Computed values

With DFT-r2SCAN, we obtain for MnNi₂Pt [P4/mmm] a magnetisation of 1.26 T and a spin polarisation at Fermi level of -16 %.

With DFT-r2SCAN, we obtain for Ba3NbO6 [P1] a magnetisation of 0.067 T.

Calculations on TiNiRh₄Zn₂ [P4/mmm] with DFT-r2SCAN yield a magnetisation of 0.24 T and a spin polarisation at Fermi level of 27 %.

Calculations on Y₂Mn₂GeSiC [Cm] with DFT-r2SCAN yield a magnetisation of 0.009 T and a spin polarisation at Fermi level of 9 %.

Calculations on Fr₃NbF₇ [Cm] with DFT-r2SCAN yield a magnetisation of 0.045 T.

With DFT-r2SCAN, we obtain for Cu3GeBr2F6 [C2/m] a magnetisation of 0.064 T and a spin polarisation at Fermi level of -100 %.

Calculations on Tl2UOs3O12 [R-3m] with DFT-r2SCAN yield a magnetisation of 0.034 T and a spin polarisation at Fermi level of 8 %.

With DFT-r2SCAN, we obtain for Sc₅Ni [C2/m] a magnetisation of 0.088 T and a spin polarisation at Fermi level of 30 %.

With DFT-r2SCAN, we obtain for MnCo5Al4 [P4/mmm] a magnetisation of 0.49 T and a spin polarisation at Fermi level of 40 %.

With DFT-r2SCAN, we obtain for AgNiSe₂ [R3̄m] a magnetisation of 0.15 T and a spin polarisation at Fermi level of 54 %.

With DFT-r2SCAN, we obtain for iron monoaluminide [R3̄m] a magnetisation of 1.02 T and a spin polarisation at Fermi level of -72 %.

Calculations on Co2Ni2Ir [C2/m] with DFT-r2SCAN yield a magnetisation of 1.26 T and a spin polarisation at Fermi level of -60 %.